## gas-phase dissociative electron attachment e⁻ + SiHEt → SiEt⁻ + H
PBE0-D3(BJ)//ωB97X-D3(BJ) results
remark: not checked against measurements
thermochemical threshold at 0 K: 2.13 eV

## an O vacancy with added H near the interface of amorphous HfO2 on amorphous InGaZnO4, 1.0 Å into the amorphous InGaZnO4 from interface 1
HSE06 results
remark: one site in one model; the passivant doesn't stay bonded at the defect
net spin moment of the cell at charge +2: 1 Bohr magnetons
nearest-neighbour distance of the H atom (H–O), q = +2: 1.025 angstrom
Q(H) from IAO analysis, charge state +2: 0.37 e
peak single-atom spin from Hirshfeld population analysis, on In, in the +2 charge state: 0.34 Bohr magnetons

## hydroxylated α-Al₂O₃(0001) (15.3 bridging OH/nm²), band of the antisymmetric Hf-Cl stretch of Cl bonded to Hf (one mode per cell) at the reacting site after the step O-H* + HfCl4 → O-HfCl3* + HCl, computational cell 1.4 nm² in area
r²SCAN+rVV10 results
remark: the product may have lower forms; less sure, as it couples to atoms that were held
weight of the assigned motion in the band: 73 %

## a Si dangling bond (backed by two Si and one O) near the interface of HfO2/SiO2 on Si(001), 0.6 Å into the Si from interface 1, the upper (001) face of Si against SiO2, total charge 0, reaction: Si• + H2S → Si-SH + H
r²SCAN+rVV10 + transition-state theory with a kT/h prefactor results
remark: one path at one site in one model; the released atom ends up bonded, not free; more than one step, with one saddle converged; not checked against measurements
base-10 logarithm of the zero-point-corrected forward rate in s⁻¹ at 125 °C: 9.1
base-10 logarithm of the zero-point-corrected forward rate in s⁻¹ at 400 °C: 10.9
decadic logarithm of the ZPVE-corrected rate constant of the reverse reaction in s⁻¹ at 125 °C: -4.1
decadic logarithm of the ZPVE-corrected rate constant of the reverse reaction in s⁻¹ at 400 °C: 3.1

## diffusion of the Al self-interstitial in bulk RuAl
PBEsol results
remark: the same calculation in r2SCAN missed its lab check; the defect's lowest form includes an antisite, and might come apart; a path might leave an antisite behind
Em: 0.33 eV

## Cl substituting for Si at the coincidence interface of Si-terminated CoSi2(111) with N-terminated wurtzite AlN(000-1), one solute atom per 1.10 nm², matched at 9:13 surface cells, rotated by 13.9°, AlN strained by 0.7% and 0.7%
RPBE results
remark: not checked against measurements; an idealized interface, with no sites tried inside the AlN
ΔE_seg for the lowest-energy segregation site, bulk CoSi₂ substitutional reference (negative = attractive): -1.79 eV

## Zn at the coincidence heterointerface of Cu(111) on Si-terminated 3C-SiC(111), 1 solute per 0.72 nm², 13:9 surface unit cell match, twist angle 13.9°, SiC strain -1.4% and -1.4%
r²SCAN results
remark: this method missed its lab check; an idealized interface, with no sites tried inside the SiC; the conductor would break within itself first; includes a transfer of charge that parted faces wouldn't have
Rice-Wang strengthening energy per solute atom (positive = strengthening, negative = embrittling), solute remaining on the SiC surface: -0.37 eV
change in ideal work of separation per unit area on solute segregation, solute remaining on the SiC surface: -0.08 J/m^2

## gaseous Pt(PMe3)⁺, doublet, cation of: (trimethylphosphine)platinum
ωB97X-D3(BJ) results
Hirshfeld charge q(Pt): 0.37 e
Hirshfeld charge on the trimethylphosphine ligand: 0.63 e
Hirshfeld spin density on Pt: 0.89
Hirshfeld spin population of coordinated trimethylphosphine: 0.11

## rhodium interstitial in hydrogenated SiCN glass, 39 at.% hydrogen, charge q = +3, EF − E_VBM = Eg/2, mean of the per-cell minimum-energy sites
HSE06 on r²SCAN geometries results
remark: not checked against measurements; the glass is a bond-switching model
solution energy relative to a free Rh atom: 1.94 eV

## free-standing (112) slab of tetragonal (P42/nmc) Hf₀.₅Zr₀.₅O₂ with 6 cation layers, 3.6 x 3.6 x 5.2 Å reference cell for hkl, interleaved Hf and Zr planes, uncovered surfaces
HSE06 on r²SCAN+rVV10 geometries results
remark: not checked against measurements
relative energy of the parent bulk polymorph, referenced to bulk monoclinic P21/c: 124.8 meV per cation

## GaP, oxygen-on-phosphorus substitution next to a gallium vacancy (O_P–V_Ga), energetically preferred configuration in each charge state
HSE06 results
remark: it may have changed its form; not checked against measurements
E_f(ε) − E_f(0) for charge state q = -1 with EF at the VBM, biaxial strain ε = -2% in the (001) plane, most favorable orientation: -518 meV

## Al at the Mo(110)/TiN(111) coincidence interface with N-terminated TiN, 1 solute per 0.98 nm², 14:13 surface unit cell match, twist angle 0.8°, TiN strain 0.2% and -2.7%
r²SCAN results
remark: this method missed its lab check; an idealized interface, with no sites tried inside the TiN; the fracture surfaces are metastable
Rice-Wang strengthening energy per solute atom (positive = strengthening, negative = embrittling), solute remaining on the TiN surface: -1.57 eV
change in ideal work of separation per unit area on solute segregation, solute remaining on the TiN surface: -0.26 J/m^2